Calculated properties

PbZrSeS2 in Pm; rev-vdW-DF2; volume 25.7 Å³ per atom
(100) Ga5NP3As surface in Imm2, 5.6 Å film; r2SCAN0; valence band maximum below the vacuum level 5.78 eV
Ca2Mg4AsN3 in Cm, neutral As vacancy, 50-atom cell, from the pure elements; PBE+D3(BJ) (remark: doubtful: it includes the strain energy of another functional's geometry); formation energy 2.61 eV
Sb2SeSTe in P2/m, Ge on the Sb site (Ge_Sb) (next to 2 S, 1 Se and 3 Te), 1 in 16; vdW-DF-cx (remark: doubtful: it includes the strain energy of another functional's geometry); energy of substitution 0.10 eV
Ga4AlAs5 in R3m, Sn substituting for Ga (site 4 of 4), 1 in 16; PBE; length of lattice vector a 4.111 Å; unit-cell edge length c 50.01 Å; average of the 4 shortest interatomic distances from the doping site 2.649 Å; change in average atomic volume 2.054 %
CdZn4SSe4 in Imm2, (100) surface, 8.2 Å film; PBE+D3 (remark: doubtful: it includes the strain energy of another functional's geometry); surface energy γ 0.58 J m-2
Cd8S7Se in Cmmm, neutral vacant Cd site (Va_Cd) (site 4 of 4), 32-atom cell; r2SCAN (remark: doubtful: the moment doesn't fit the electron count, so bands are partly filled on this k-mesh); theoretical max. energy gap near EF 0.317 eV; theoretical electronic gap between occupied and empty levels 0.000 eV
BiSbTe3 in Cm, sheet, 2 layers; PBE+D3(BJ); electron effective mass 0.09 mₑ
In3AsSb2 in Imm2, (010) surface, 20.3 Å film; PBEsol; surface energy γ 0.45 J m-2
Co2Pd2Ag5Sn3 in P3m1; PBE; theoretical energy band gap 0.00 eV
(010) CdHgZn2S4 surface in Cm, 5.9 Å film; HSE06@PBE; valence band maximum below the vacuum level 6.73 eV
(11-20) WC-type NbN surface in P-6m2, 5.9 Å film; PBE; electron work function 3.96 eV [measured: NbN (phase not stated): work function 3.92 eV]
(11-20) GaAlPSb surface in R3m, 8.3 Å film; PBE+D3; EA 4.06 eV
WMoCuAl5 in P4/mmm, neutral Cu-on-Mo antisite defect (Cu_Mo), 32-atom cell; optB88-vdW; average DOS within approximately ±0.4 eV of the Fermi level 0.270 states/eV per atom
(11-20) layered LiNbO2 surface, 4.4 Å film; PBE; average nearest-neighbour interatomic distance 1.940 Å; film thickness t from the outermost nuclear positions 2.948 Å; shortest interatomic distance 1.909 Å
(001) NiH surface in Fm-3m, 5.5 Å film; LDA (remark: doubtful); average DOS within approximately ±0.2 eV of the Fermi level 0.577 states/eV per atom
(100) Al2PAs surface in P-4m2, 13.9 Å film; PBE; average nearest-neighbour interatomic distance 2.406 Å; film thickness t from the outermost nuclear positions 12.52 Å; shortest interatomic distance 2.345 Å
(11-20) Na2TaNbO6 surface in R-3, 5.5 Å film; MACE-MPA-0 (machine-learned potential); surface energy γ 0.70 J m-2
PdInSn in P3m1, (11-20) surface, 5.1 Å film; PBE; average nearest-neighbour interatomic distance 2.709 Å; film thickness t from the outermost nuclear positions 3.542 Å; shortest interatomic distance 2.689 Å
WS2 in P63/mmc, sheet, 2 layers; PBE+D3(BJ); average nearest-neighbour interatomic distance 2.409 Å; z_max − z_min of the atomic positions 9.237 Å; mean interlayer d-spacing 6.085 Å
Ni3SO6 in R3; PBE (remark: not the ground state); length of lattice vector a 4.951 Å; unit-cell edge length c 13.45 Å
(010) Ge2Sc2SeTe4 surface in Cm, 11.5 Å film; rSCAN; valence band maximum below the vacuum level 5.16 eV
beta-Ga2Se3 in Cc, (010) surface, 17.5 Å film; PBE; EA 4.03 eV
GaAlN2 in Pmc21, Zn substituting for Al, 1 in 8; PBE; energy of substitution 4.42 eV